Calculated properties

a-InGaZnO<sub>4</sub> at a low density of 5.53 g/cm³, H atom (neighbours Ga at 1.63 Å (which has 3 O), Zn at 1.77 Å (4 O); nearest O at 2.59 and 2.61 Å) at an O vacancy holding one H (charge +1; as H on metal; the missing O was bonded to 1 In, 1 Ga and 1 Zn; nearest metals Ga at 1.7 Å, Zn at 2.0 Å, In at 2.3 Å, Ga at 2.8 Å and Ga at 3.3 Å) / LAK on r²SCAN geometries (remark: such values missed their lab check, which had only other elements; a learned potential made the glass; includes a lasting rearrangement of the glass) / ²H QCC (C_Q): 0.071 MHz / asymmetry parameter of the nuclear quadrupole interaction: 0.33
H interstitial in an electrode/dielectric/electrode stack of amorphous Ta<sub>2</sub>O<sub>5</sub> between TiN(001), N = 8.6×10¹³ cm⁻², 1.1 Å from the electrode's outermost plane at interface 1 / r2SCAN (remark: one site in one model; not checked against measurements) / formation energy with the electron reservoir at the electrode Fermi level and H<sub>2</sub> molecules as the atomic reservoir: 0.46 eV
SiO<sub>2</sub>(101) (α-cristobalite, single SiOH: 4.9 nm⁻²), O atom (in H3OSi; bonded to H and Si; accepting an H bond from O, donating an H bond to O) of the adsorbed product of the step O-SiH2I* + H2O → O-SiH2(OH)* + HI (earlier: SiH2I2 binds at O-H and loses I as HI), adsorbate coverage of 0.61 per nm² / PBEsol ΔSCF on r²SCAN+rVV10 geometries (remark: not checked against measurements; the product may have lower forms) / O 1s chemical shift referenced to the oxygen atom bonded to 2 H in the free H<sub>2</sub>O molecule: -1.50 eV
isolated neutral H–Sb atom pair, lowest state found, impact parameter b = 0, vs. E<sub>cm</sub> / scalar-relativistic Hartree-Fock (remark: not checked against measurements) / distance of closest approach at 1000 eV: 0.2042 Å / distance of closest approach at 3000 eV: 0.1091 Å
amorphous indium gallium zinc oxide (In:Ga:Zn = 2:1:3 in atomic ratio) with interstitial hydrogen, 162-atom cell, configuration 6, Fermi energy at the conduction band edge, ½H<sub>2</sub> reference / HISS (remark: a learned potential made the glass; not checked against measurements; includes a lasting rearrangement of the glass) / minimum E<sub>form</sub> over sites (q = -1, hydroxyl next to 2 trapped electrons): 0.30 eV
N1 Ta1 (P-6m2, #187), WC-type phase, hydrostatically compressed to 4 GPa, then sheared along [1-100] on (0001), other stresses kept at their preload values, stress and strain measured from the preloaded state / r2SCAN / minimum eigenvalue of the acoustic tensor at 14% shear strain: 65.4 GPa
amorphous Si<sub>3</sub>N<sub>4</sub> with 4.3 NH<sub>2</sub> and 4.3 NH per 100 Å² of surface, hexamethyldisilazane adsorbed, 1.16 nm² surface unit cell, gas-phase pressure of 10 Pa / transition-state theory on ωB97M-V//r²SCAN+rVV10 (remark: not checked against measurements; one patch of a glass that a learned potential made; the slab has a lower form) / log10 θ<sub>mol</sub>,eq (fractional, non-reactive) at 250 °C: -6.3
substitutional W at a site 2.1 Å below the Mo(110) surface / BEEF-vdW on rescaled rev-vdW-DF2 geometries (remark: the same calculation in rev-vdW-DF2 missed its lab check on pure metals) / substitution energy E<sub>sub</sub> (W on the Mo site, elemental solid reference states): 0.01 eV / segregation energy E<sub>seg</sub> with respect to the same type of site at a depth of 4.4 Å (negative if this site is favoured): 0.01 eV
surface reaction SiH<sub>3</sub>SiH<sub>2</sub>(a) → SiH<sub>3</sub>(a) + SiH<sub>2</sub>(a) on (Sc,Si)-terminated ScSi(010) in the c < a < b axis convention / RPBE//rev-vdW-DF2 (remark: not checked against measurements; the program warned about an electronic state) / energy of reaction with all species adsorbed separately: -0.07 eV
surface reaction WCl<sub>6</sub>* + Si* ⟶ WCl<sub>5</sub>* + SiCl* on the W(110) slab / rev-vdW-DF2 (remark: this method puts whole depositions too far uphill) / energy of reaction with all species adsorbed separately: -3.27 eV
monoclinic (P21/c) Hf0.5Zr0.5O2 with Mn on 6.25% of the cation sites and compensating vacancies on 3.12% of the O sites, stress-free, one quasi-random Hf15Zr15Mn2O62 cell / r²SCAN+rVV10 / mean Bader charge on Mn atoms: 1.51 e / mean Bader charge on Hf atoms: 2.72 e / mean Bader charge on Zr atoms: 2.68 e / mean Bader charge on O atoms: -1.35 e
gas-phase ion-pair formation e⁻ + Ru(allyl)I(CO)3 → RuI(CO)3⁻ + allyl⁺ + e⁻ / ωB97M-V//ωB97X-D3(BJ) (remark: not checked against measurements) / thermochemical threshold at 0 K: 7.88 eV
bare rutile SnO2(110), reaction HfCl4 → HfCl3* + Cl* (dissociative adsorption), in-plane supercell area 1.29 nm² / HSE06-D3(BJ)//r²SCAN+rVV10 (remark: not checked against measurements; sensitive to the slab's thickness) / reactant adsorption energy (negative if bound): -3.45 eV / energy of the product relative to the separated reactants: -4.44 eV
amorphous SiBCN (hydrogen content 8 at.%, cell composition Si<sub>28</sub>B<sub>24</sub>N<sub>54</sub>C<sub>8</sub>H<sub>10</sub>), reaction Si-N + H2 → Si-H + H-N of one molecule with one Si-N bond, for one 1.77 Å Si–N linkage taken as typical, its attacked Si having 4 bonds to N and its outgoing N having 1 to B and 2 to Si, at 110° and 130° to the linkage / transition-state theory on r²SCAN+rVV10 (remark: not checked against measurements; the glass is a bond-switching model; this glass's gap and easiest reactions may be those of defects; may be several orders of magnitude too high; the highest of 2 saddles; the attacked bond doesn't fully break; no tunnelling or back reaction) / decadic logarithm of the rate coefficient in s⁻¹ for a molecule in the site neighbouring the bond at 25 °C: -41.1 / common logarithm of the rate per bond in s⁻¹ at sorption equilibrium with 1 bar of gas at 25 °C: -42.9
ordered Hf<sub>0.5</sub>Zr<sub>0.5</sub>O<sub>2</sub> (Pc, #7), point defect W<sub>Hf</sub>, μ<sub>tot</sub>(q = +1) = 1 μB, μ<sub>tot</sub>(q = 0) = 2 μB / HISS (remark: the host also self-traps holes; such values missed their lab check) / vertical luminescence energy for valence-band hole capture, initial defect charge 0: 2.86 eV / vertical photoionization energy for hole emission from charge state +1: 4.91 eV
one added water molecule (whole or as two hydroxyls) in amorphous In-Ga-Zn oxide (In:Ga:Zn = 2:1:1), at a site beside a void where it rests at charge 0 as two hydroxyls, with O bonded to In at 2.15 Å, In at 2.18 Å, In at 2.45 Å, and O bonded to Zn at 1.95 Å, In at 2.11 Å, Fermi level at the conduction band minimum, against water vapour / DD-PBE0 (remark: a learned potential made the glass; not checked against measurements, and a related check on crystals missed; without dispersion; one site in one model) / E<sub>f</sub> (q = 0): -0.67 eV